First-principles data

Q: What does r2SCAN give for Mo1 Ni4 Ru1 in C2/m, #12?
A: The states at the Fermi level per eV per atom of its element (Mo 4d) is 0.95, the states at the Fermi level per eV per atom of its element (Ni 3d) is 0.78 and the states at the Fermi level per eV per atom of its element (Ru 4d) is 1.48.

Q: What does r2SCAN give for HfMnZn17 in R3m?
A: The states at the Fermi level per eV per atom of its element (Hf 5d) is 0.76, the states at the Fermi level per eV per atom of its element (Mn 3d) is 0.45 and the states at the Fermi level per eV per atom of its element (Zn 3d) is 0.006.

Task: estimate the r2SCAN result for ScRhPdPt in Pmmm.
Answer: states at the Fermi level per eV per atom of its element (Sc 3d) 0.40, states at the Fermi level per eV per atom of its element (Rh 4d) 1.38, states at the Fermi level per eV per atom of its element (Pd 4d) 0.80 and states at the Fermi level per eV per atom of its element (Pt 5d) 0.85

Task: estimate the r2SCAN result for Ir1 N1 Ti3 in Pm-3m, #221.
Answer: states at the Fermi level per eV per atom of its element (Ti 3d) 0.64, states at the Fermi level per eV per atom of its element (Ir 5d) 0.58 and states at the Fermi level per eV per atom of its element (N 2p) 0.027